First-principles data

Task: estimate the RPBE on r2SCAN+rVV10 geometries result for a shorted capacitor of wurtzite AlN (0001) between Pt(111) electrodes (8 cation planes thick, fcc Pt strained to fit the film, abrupt single-domain model, with 1 N removed and 1 O added for each outermost cation at its top interface) (remark: not checked against measurements; an electrode reconstructed; such voltages were far off in lab checks, mostly with the wrong sign).
Answer: built-in potential V_bi (n-type Schottky barrier at the top electrode minus that at the bottom, at D = 0) -1.57 V

Task: estimate the HSE06 on r2SCAN geometries result for a Ga atom (with a share of the trapped electrons; neighbours O at 1.85, 1.87 and 1.96 Å; nearest metal Zn at 2.64 Å; 1.7 Å from the defect) at an O vacancy (charge 0; the missing O was bonded to 2 Ga and 1 Zn; nearest metals Zn at 1.6 Å, Ga at 1.7 Å, Ga at 1.7 Å, Ga at 3.2 Å and Ga at 3.7 Å) in non-crystalline Ga-Zn oxide of metal composition Ga:Zn = 5:1 (remark: such values missed their lab check; a learned potential made the glass).
Answer: ⁷¹Ga quadrupole coupling C_Q (eQV_zz/h) 17.0 MHz and asymmetry parameter of the nuclear quadrupole interaction 0.28

Task: estimate the HSE06 result for a Mg-for-Al substitution next to a Mg-for-Al substitution in θ-Al2O3 (lowest-energy configuration for each charge state) (remark: its two charges lie on unlike sites or axes; not checked against measurements).
Answer: (+1/0) level relative to the valence band maximum 0.52 eV, ∂(ε(+1/0) − E_VBM)/∂P -9 meV/GPa and pressure coefficient of E_C − ε(+1/0) 54 meV/GPa

Q: What does r2SCAN on HSE06 geometries give for Ga on Si's site next to interstitial Ni in diamond cubic Si (space group Fd-3m) (charge 0, spin 1/2, about Cs symmetry, nucleus: Si with 4 Si at 2.36 Å, 5.88 Å from the atom with the most spin, mean of 2 alike)?
A: The Voronoi spin population of the atom is 0.018 electrons.

Task: estimate the r2SCAN with HSE06 band edges result for the C interstitial in InAl3As4 (space group P-43m) (chemically ordered alloy, growth conditions giving the lowest formation energy, Δμ(C) = 0 eV with respect to elemental C) (remark: a lower state may be missing; not checked against measurements).
Answer: charge-state +2 formation energy (E_F at the VB maximum) 3.54 eV, charge-state +1 formation energy (E_F at the VB maximum) 3.53 eV, charge-state 0 formation energy (E_F at the VB maximum) 4.45 eV, charge-state -1 formation energy (E_F at the VB maximum) 5.70 eV, charge-state -2 formation energy (E_F at the VB maximum) 7.82 eV and formation energy for E_F in the middle of the band gap 4.45 eV

Task: estimate the DD-r2SCAN result for the W interstitial in monoclinic HfO2 (space group P21/c) (N↑ − N↓ equivalent to 1 μB at q = -1 and 0 μB at q = -2).
Answer: generalized coordinate change ΔQ, charge states -1/-2 6.05 amu^½ Å and maximum displacement of any atom between the q = -1 and q = -2 geometries 0.34 Å

Q: What does r2SCAN-D4//ωB97X-D3(BJ) give for the reactant complex of the gas-phase ligand exchange W((CH3)3CN)2(N(CH3)2)2 + BH3 → WH((CH3)3CN)2(N(CH3)2) + BH2N(CH3)2 (singlet) (remark: not checked against measurements)?
A: The ΔH(298 K) relative to separated reactants is -171.7 kJ/mol.

Q: What does PBEsol give for the band of the rock of CH3 bonded to N (the 3rd highest in wavenumber of 3 such; one mode per cell) at the reacting site after the step SiMe3* → SiMe2* + Me* (earlier: SiMe3(NMe2) dissociates at its bond to NMe2) on bare Al(111) surface (in-plane cell area of 1.1 nm²) (remark: not checked against measurements; the product may have lower forms)?
A: The infrared intensity per cell for polarization perpendicular to the surface is 0.0 km/mol.

Task: estimate the PBEsol result for the band of the Ti-F stretch of F bonded to Ti (one mode per cell) on fluorinated rutile TiO2(110), with 5.2 terminal F and 5.2 bridging F per nm² (in-plane cell area of 1.1 nm²) (remark: one of several forms of this termination).
Answer: mean bond length ⟨r⟩ of the stretching bonds 1.754 Å

Task: estimate the LAK on r2SCAN geometries result for an H atom (neighbours Ga at 1.62 Å (which has 3 O), In at 2.42 Å (5 O); nearest O at 2.85 and 2.86 Å) at an O vacancy holding one H (charge +1; as H on metal; the missing O was bonded to 2 In and 2 Ga; nearest metals Ga at 1.9 Å, In at 2.3 Å, Ga at 2.5 Å, In at 2.8 Å and Ga at 3.6 Å) in amorphous In-Ga-Zn-O (In:Ga:Zn = 2:3:1) (remark: such values missed their lab check, which had only other elements; a learned potential made the glass).
Answer: NQCC C_Q for ²H 0.069 MHz and asymmetry parameter of the nuclear quadrupole interaction 0.04

Task: estimate the rev-vdW-DF2 result for Rh(CH2CHCH2)(CO)2* on Si-terminated RhSi(011) (MnP prototype, b < a < c) at a preadsorbed Cl coverage of 7.6 nm⁻² (in-plane cell area 1.58 nm²) (remark: the layer rearranges into a higher form than its reference, and a lower one may exist).
Answer: max. C-O bond length (adsorbate) 1.18 Å

Task: estimate the rev-vdW-DF2 result for an ordered monolayer of the aminosilane C16H37NSi (O-H* + R-SiMe2(NMe2) → O-SiMe2R* + HNMe2, R = dodecyl) on α-quartz SiO2(10-10) with 7.6 vicinal silanols per nm² (surface density 2.55 molecules per nm², 2 in each cell) (remark: this kind of calculation missed its lab check; such changes were mostly too negative).
Answer: coating-induced vacuum level shift without band bending -1.13 eV

Q: What does B3LYP-D4/C-PCM give for the third transition state in the aqueous cleavage of the Hf-O bond of Hf(OH)3-OTi(OH)3 (a cluster model of doped or mixed HfO2) by HF with H3O⁺ (3 further explicit waters, etchant at 1 mol/L, its parts already together, a path on which the metal first binds the new group; at this point: Hf-O breaks)?
A: The hafnium–oxygen separation along the bond to the leaving group is 2.978 Å and the magnitude of the imaginary vibrational frequency is 91 cm⁻¹.

Q: What does HSE06 ΔSCF on r2SCAN geometries give for an O atom (neighbours Ga at 1.87 Å (which has 4 O), Ga at 1.94 Å (4 O), Zn at 2.06 Å (3 O), Zn at 2.07 Å (5 O); 3.0 Å from the defect) at an O vacancy (charge 0; the missing O was bonded to 2 Ga and 1 Zn; nearest metals Zn at 1.3 Å, Ga at 1.6 Å, Ga at 2.8 Å, Ga at 3.2 Å and Ga at 3.5 Å) in non-crystalline Ga-Zn oxide of metal composition Ga:Zn = 2:1 (remark: not checked against measurements; a learned potential made the glass; includes a lasting rearrangement of the glass)?
A: The O 1s core-level shift (CLS) from the mean O binding energy in the pristine film is 0.15 eV.

Q: What does HSE06 give for an interstitial O atom near the interface of Al2O3 with GaN(0001) (5.1 Å into the amorphous Al2O3 from interface 2, the N face, (000-1), of GaN against Al2O3, bonded to 2 Al + 1 O at charge 0, bonded to 3 Al at charge -2, Fermi level at the VBM of GaN, against O2 molecules) (remark: one site in one model; the defect moves or rebonds away from this site; its depth differs with its charge; not checked against measurements)?
A: The defect formation energy in charge state -1 is 2.11 eV.

Q: What does r2SCAN give for Ta on Hf's site next to interstitial H in HfZrO4 (space group Pc) (net spin 0 μB at charge -2 and 1 μB at charge -3)?
A: The generalized coordinate change ΔQ, charge states -2/-3 is 1.91 amu^½ Å and the maximum displacement of any atom between the q = -2 and q = -3 geometries is 0.12 Å.